Simulation summary

- monoclinic zirconia (P2$_{1}$/c, monoclinic), Nb$_\text{Zr}$-Sc$_\text{Zr}$ associate, charge +1, spin 1/2, about C1 symmetry, nucleus: Zr with 7 O at 2.06 to 2.26 Å, 2.26 Å from the atom with the most spin: DD-PBE0 on HSE06 geometries (remark: a lower, rearranged state exists; the isotropic part is numerically unsure by about 3 MHz; the isotropic part lacks core polarization) ⁹¹Zr isotropic hyperfine coupling constant 8.74 MHz
- ordered Hf$_{0.5}$Zr$_{0.5}$O$_{2}$ (Pc, monoclinic), point defect Rh$_\text{Hf}$, polar orthorhombic phase, Hf and Zr in alternate (001) planes, charge -2, spin 1/2, about C1 symmetry, nucleus: Zr with 7 O at 1.96 to 2.29 Å, 3.49 Å from the atom with the most spin: PBEsol on HSE06 geometries (remark: hardly checked against measurements for such a metal; the isotropic part is numerically unsure by about 3 MHz; the isotropic part lacks core polarization) ⁹¹Zr isotropic hyperfine coupling constant 1.66 MHz